{"compound": "Ta/N co-doped SrHfO₃ perovskite (1 Ta replacing Hf and 1 N replacing O per 8 f.u.)", "system": "most stable configuration found, fully relaxed, P1 symmetry, pseudocubic a ≤ b ≤ c, clamped single-domain values at 0 K", "method": "r2SCAN+rVV10 with PBEsol's Born charges and ε∞", "remark": "this method missed its lab check; the cell is polar, so this may be a frozen ferroelectric's response", "directionally averaged static relative permittivity ε_r": 30.8, "static k-value in the a direction": 31.1, "static relative permittivity along the b axis": 30.4, "ε_c(0)": 30.8}
{"compound": "Hf₀.₅Zr₀.₅O₂ in the tetragonal P42/nmc structure with Mg replacing 9.38% of the cations, charge-balanced by vacancies on 4.69% of the O sites", "system": "σ = 0, single SQS configuration, Zr₁₅Hf₁₄Mg₃O₆₁", "method": "DFT-PBEsol", "remark": "the same calculation in r2SCAN+rVV10 missed its lab check", "tr(ε^S)/3 (static, relative)": 34.6, "smallest principal value of ε_r^S (static)": 21.6, "intermediate principal clamped static permittivity ε^S": 39.3, "largest principal static dielectric constant at fixed strain": 43.0}
{"compound": "yttrium-doped HfO₂ in the polar Pca2_1 phase, Y on 6.25% of cation sites with compensating V_O on 1.56% of O sites", "system": "(001) film, equibiaxial strain -2%, one SQS realization, cell contents Hf₃₀Y₂O₆₃", "method": "DFT (LDA)", "remark": "not checked against measurements", "tr(ε^S)/3 (static, relative)": 20.1, "out-of-plane static dielectric constant at fixed strain": 21.5, "direction-averaged optical permittivity": 5.10, "static dielectric constant along the long a axis at fixed strain": 17.7, "low-frequency dielectric constant along [010], clamped cell": 21.2, "low-frequency dielectric constant along [001], the polar axis, at constant strain": 21.5}
{"compound": "anatase-phase TiO₂ in which 2 In and 1 Mo replace Ti atoms in a cell of 8 formula units", "system": "stress-free P1 cell, most stable atomic arrangement found, axes from the ideal anatase lattice (a ≤ b), evaluated for a single domain at 0 K with strain clamped", "method": "DFT-PBEsol", "remark": "the same calculation in r2SCAN+rVV10 missed its lab check; the cell is polar, so this may be a frozen ferroelectric's response", "directionally averaged static relative permittivity ε_r": 49.0, "static k-value in the a direction": 36.9, "static relative permittivity along the b axis": 90.0, "ε_c(0)": 20.1}